Simulation summary

[DFT-PBEsol] ZnGePAs (space group R3m), (11-20) surface, 3.9 Å film: E_surf = 0.6 J/m2
[DFT-PBE] Co (cobalt metal) (space group Fm3̄m), (111) slab, 4.0 Å film (remark: doubtful: it includes the strain energy of another functional's geometry): E_surf = 2.0 J/m2; vs observed: Co (Fm-3m): mean surface energy = 2.282 J/m² (high temperature, near melting point)
[DFT-PBE] FeB-type TiSi (space group Pnma), (001) surface, 12.5 Å film: E_surf = 2.4 J/m2
[WC] (111)-oriented L12 Pd₃Ti surface, 6.7 Å film (remark: doubtful: it includes the strain energy of another functional's geometry): E_surf = 1.9 J/m2
[WC] (001)-oriented NbHfO₄ surface (space group I4₁/a), 5.2 Å film (remark: doubtful: it includes the strain energy of another functional's geometry): E_surf = 1.2 J/m2
[DFT-PBE] MgZnO2 (space group P4/mmm), (110) surface, 8.6 Å film: E_surf = 0.7 J/m2
[SevenNet-l3i5 (machine-learned potential)] (110)-oriented AlMn₂Ta surface (space group Fm3̄m), 8.4 Å film: E_surf = 1.9 J/m2
[PET-OMat-S+D3(BJ) (machine-learned potential)] Cd2HgSTe2 (space group Imm2), (010) surface, 4.5 Å film: E_surf = 0.3 J/m2
[DFT-r2SCAN] α-LiAlO2 (space group R-3m), (11-20) surface, 7.1 Å film (remark: doubtful: it includes the strain energy of another functional's geometry): E_surf = 2.3 J/m2
[RPBE] (001)-oriented orthorhombic nickel monogermanide surface, 11.5 Å film (remark: doubtful: it includes the strain energy of another functional's geometry): E_surf = 1.4 J/m2
[optB88-vdW] (110)-oriented GeSiO₄ surface (space group I4₁md), 8.7 Å film (remark: doubtful: it includes the strain energy of another functional's geometry): E_surf = 1.2 J/m2
[PET-OMat-S (machine-learned potential)] (100)-oriented trirutile magnesium antimonate surface, 4.7 Å film: E_surf = 1.1 J/m2
[DFT-PBEsol] PtS₂ (platinum disulphide) (space group Pa3̄), (001) slab, 8.7 Å film (remark: doubtful: the cells may differ in a second way, such as a distortion that only some of them made, so their differences needn't come from the stated change): E_surf = 0.0 J/m2
[AM05] (110)-oriented rock salt baria surface, 7.8 Å film: E_surf = 0.7 J/m2
[DFT-PBEsol] Nb2AsP (space group Pc), (010) surface, 14.3 Å film: E_surf = 2.2 J/m2
[DFT-PBE] (100)-oriented WGeSi surface (space group I4mm), 8.2 Å film: E_surf = 2.2 J/m2